DFT results

Calculations on Ta₈Os in R-3 (spin-orbit: if heavy) with Eliashberg theory (on r2SCAN's linear response, with PBEsol's spin-orbit correction) yield a coherence length ξ of the defect-free superconductor of 156.9 nm, a relative width of the superconducting gap distribution on the Fermi surface in r2SCAN, with any spin-orbit coupling correction of 29 % and a λ × mean-squared phonon energy from r2SCAN (SOC correction included, if any) of 151 meV².

Calculations on Ta₄Nb₄W in I4/mmm with Eliashberg theory (on r2SCAN's linear response, with PBEsol's spin-orbit correction) yield a coherence length ξ of the defect-free superconductor of 43 nm, a λ × mean-squared phonon energy from r2SCAN (SOC correction included, if any) of 241 meV² and an α²F-weighted log-average phonon energy from r2SCAN, including any correction for SOC of 13.6 meV.

Calculations on HfTiCN in R3m with Eliashberg theory (on r2SCAN's linear response, with PBEsol's spin-orbit correction) yield a coherence length ξ of the defect-free superconductor of 324 nm, a λ × mean-squared phonon energy from r2SCAN (SOC correction included, if any) of 1071 meV² and an α²F-weighted log-average phonon energy from r2SCAN, including any correction for SOC of 36.2 meV.

With Eliashberg theory (on r2SCAN's linear response, with PBEsol's spin-orbit correction), we obtain for TiTa₂Nb₂ in R-3m (spin-orbit: if heavy) a coherence length ξ of the defect-free superconductor of 12.1 nm, a relative width of the superconducting gap distribution on the Fermi surface in r2SCAN, with any spin-orbit coupling correction of 17 % and a λ × mean-squared phonon energy from r2SCAN (SOC correction included, if any) of 344 meV².

Calculations on Y₆Ni₂Pt in Immm with DFT-r2SCAN yield a coherence length ξ of the defect-free superconductor of 248 nm, a clean-limit London penetration depth (r2SCAN) of 155 nm, a r2SCAN product λ⟨ω²⟩ of EPC constant and mean square phonon frequency of 76 meV² and a logarithmic moment ω_log of the Eliashberg spectral function at the r2SCAN level of 10.0 meV.